Simulation summary

DFT-r2SCAN predicts that β-CSi has an electron band mass of 0.29 m0. As measured, it has an electron mass of 0.31 m_e (zincblende).

DFT-r2SCAN predicts that powellite (CaMoO<sub>4</sub>) has an electron band mass of 2.73 m0.

DFT-HSE06 gives AgAlS<sub>2</sub> (P3m1, no. 156) an electron band mass of 0.22 m0.

MS-PBEl gives SiGeS4 (P21) an electron band mass of 1.20 m0.

rev-vdW-DF2 gives InSeH (Pm) an electron band mass of 0.23 m0.

DFT-PBEsol gives AsAu<sub>2</sub>K (I-42d, no. 122) an electron band mass of 0.24 m0.

DFT-PBEsol predicts that PbSeSnTe (Pc, no. 7) (2/2 superlattice) (remark: doubtful: the gap is so narrow that the bands may be inverted) has an electron band mass of 0.23 m0.

vdW-DF2 predicts that RhBiS (P213) has an electron band mass of 0.45 m0.